First-principles data

Q: What does DFT (r2SCAN) give for the 99Ru Mössbauer spectrum of Ti2RuGa3 (P63/mmc)?
A: The Ru Mössbauer shift δ (w.r.t. Ru metal) is -0.25 mm/s, the Mössbauer quadrupole coupling of ruthenium is 0.25 mm/s, the Vzz at the Ru nucleus is 3.18 ×10²¹ V/m² and the (Vxx − Vyy)/Vzz at the Ru site is 0.20.

Q: What does DFT (r2SCAN) give for Pd9Y2Zr (P4/mmm)?
A: The Vzz at the Zr nucleus is -0.73 ×10²¹ V/m², the (Vxx − Vyy)/Vzz at the Zr site is 0.00, the absolute value of the nuclear quadrupole coupling constant of zirconium is 3.10 MHz and the highest zero-field quadrupole resonance frequency of the Zr nuclei is 0.931 MHz.

Task: estimate the DFT (r2SCAN) result for Sc2IrGe2 (C2/m).
Answer: Ir–Ge nearest-neighbor distance 2.45 Å and Sc–Ir nearest-neighbor distance 2.82 Å

Task: estimate the hybrid DFT (HSE06) result for FKSZn (P6_3mc).
Answer: calculated band gap 3.88 eV

Q: What does DFT (r2SCAN) give for As2CaMn (P4/nmm)?
A: The Mn 3d electron count per atom (filled states) is 5.6, the occupied Mn 3d band centre relative to EF is -3.48 eV, the As 4s electron count per atom (filled states) is 1.8, the occupied As 4s band centre relative to EF is -10.90 eV, the As 4p electron count per atom (filled states) is 4.1 and the occupied As 4p band centre relative to EF is -2.94 eV.

Q: What does DFT (r2SCAN) give for F4MgSn (C2/c)?
A: The second-order elastic constant C44 is 37.1 GPa, the second-order elastic constant C55 is 39.3 GPa, the second-order elastic constant C66 is 21.6 GPa, the second-order elastic constant C15 is 2.3 GPa, the second-order elastic constant C25 is 5.1 GPa and the second-order elastic constant C35 is 4.5 GPa.

Task: estimate the DFT (r2SCAN) result for CuNi4P3Y2 (P-4m2).
Answer: E_f -0.95 eV/atom

Task: estimate the DFT (r2SCAN) result for HoYO2Te (P21/m).
Answer: Vzz at the Y nucleus 6.14 ×10²¹ V/m², (Vxx − Vyy)/Vzz at the Y site 0.23, Vzz at the Te nucleus 5.16 ×10²¹ V/m² and (Vxx − Vyy)/Vzz at the Te site 0.70

Task: estimate the r²SCAN+rVV10 result for Br6NaTl2Y (P2_1/c).
Answer: Vzz at the Na nucleus 0.184 ×10²¹ V/m², (Vxx − Vyy)/Vzz at the Na site 0.66, absolute value of the nuclear quadrupole coupling constant of sodium 0.463 MHz, highest zero-field quadrupole resonance frequency of the Na nuclei 0.247 MHz, Vzz at the Tl nucleus -4.03 ×10²¹ V/m² and (Vxx − Vyy)/Vzz at the Tl site 0.35

Task: estimate the r²SCAN+rVV10 result for C12H16AgBF4N4O2 (P-4).
Answer: first-order pressure coefficient of the electronic gap -34.0 meV/GPa, calculated band gap volume deformation potential 0.51 eV, calculated volume deformation potential of the minimum direct band gap 0.37 eV and K 15.2 GPa

Task: estimate the r²SCAN + spin-orbit coupling result for As2BaO8Zr (P-3).
Answer: valence-band spin splitting 0.00 meV, VB spin-splitting coefficient α 0.00 eV Å, conduction-band spin splitting Δc 0.00 meV and conduction-band spin-splitting coefficient α 0.00 eV Å

Task: estimate the DFT (r2SCAN) result for AlCu2 (Cmcm).
Answer: modulus of rigidity 50.5 GPa, Young's modulus 136 GPa, Poisson ratio 0.35, ρ_calc 6.93 g/cm³, K 146 GPa and AU 3.2

Q: What does DFT (r2SCAN) give for CaP7 (P2_1/c)?
A: The B0 is 46 GPa.

Q: What does DFT (r2SCAN) give for AuLa (Pnma)?
A: The Au–Au nearest-neighbor distance is 3.08 Å and the La–Au nearest-neighbor distance is 3.14 Å.

Task: estimate the DFT (r2SCAN) result for AsS2SnY4 (Imma).
Answer: bare Drude plasma energy 3.52 eV, first (lowest) plasmon energy 15.98 eV, solar-weighted absorptance of an optically thick sample 62 %, visible light transmittance of a 10 nm film 46 %, width of the hyperbolic frequency range 0.00 eV and average interband contribution to Im(ε) in the 800–2500 nm range 8.0

Task: estimate the DFT (r2SCAN) result for LaSc3Se6 (P2_1/m).
Answer: average net Bader charge per La atom 1.83 e, average net Bader charge per Sc atom 1.82 e and average net Bader charge per Se atom -1.21 e

Task: estimate the DFT (r2SCAN) result for the 193Ir Mössbauer spectrum of IrMnO6Pd (P-31c).
Answer: Ir Mössbauer shift δ (w.r.t. Ir metal) 0.27 mm/s

Q: What does DFT (r2SCAN) give for AuBa3Pt2 (Cmmm)?
A: The perceptual lightness L* is 73, the CIELAB a* is -1, the b* value is 0.00 and the C* value in CIELAB color space is 1.

Q: What does r²SCAN+rVV10 give for Br6K2NaSc (P2_1/c)?
A: The mean Bader basin volume V_Bader of K is 21.7 Å^3, the mean Bader basin volume V_Bader of Na is 9.3 Å^3, the mean Bader basin volume V_Bader of Sc is 10.3 Å^3 and the mean Bader basin volume V_Bader of Br is 40.0 Å^3.

Task: estimate the r²SCAN+U result for Br6CsPuRb2 (P2_1/c).
Answer: E_f -2.03 eV/atom

Task: estimate the DFT (r2SCAN) result for CeMg2Si2 (P4/mmm).
Answer: max. atomic-sphere spin moment ms 0.99 μ_B

Task: estimate the DFT (r2SCAN) result for GaNb14Rh (Cmmm).
Answer: free-carrier plasma frequency 4.52 eV, root-mean-square Fermi velocity 3.95 ×10⁵ m/s, bulk resistivity × electron mean free path 10.3 ×10⁻¹⁶ Ω m², ωp,min 3.69 eV, maximum plasma frequency 5.58 eV and ρ0λ along the best axis 6.90 ×10⁻¹⁶ Ω m²

Q: What does r²SCAN+U give for Ba2CoCu2LaO7 (Pmmm)?
A: The Vzz at the Ba nucleus is -7.91 ×10²¹ V/m², the (Vxx − Vyy)/Vzz at the Ba site is 0.48, the absolute value of the nuclear quadrupole coupling constant of barium is 45.1 MHz, the highest zero-field quadrupole resonance frequency of the Ba nuclei is 23.4 MHz, the Vzz at the La nucleus is -11.7 ×10²¹ V/m² and the (Vxx − Vyy)/Vzz at the La site is 0.23.

Q: What does r²SCAN+U+rVV10 give for Ni(H2PO4)2·2H2O (P2_1/c)?
A: The hole effective mass along [010] is 2.7 m0, the hole effective mass at 2° from the c axis is 3.6 m0 and the valence-band hole effective mass at an angle of 2° to the reciprocal axis a* is 16 m0.